rVV10 predicts that trigonal BaGa3Sn2 (space group P-3m1) (remark: doubtful: it includes the strain energy of another functional's geometry) has an E_f of -0.3 eV per atom.
DFT (PBEsol) predicts that B20 NiSi (space group P213) (remark: doubtful: it includes the strain energy of another functional's geometry) has an E_f of -0.5 eV per atom. Experimentally, NiSi (Pnma) has a formation enthalpy of -85.3 kJ/mol (298 K).
PET-MAD-S 1.6 (machine-learned potential) gives tetragonal BaZnAsF (space group P4/nmm) an E_f of -2.1 eV per atom.
DFT (PBE) gives GaAl4PAs4 (space group R3m) an E_f of -0.5 eV per atom.